Simulation summary

When TaCr [Pm-3m] is calculated with DFT-PBEsol, the cell volume per atom is 14 Å³ per atom.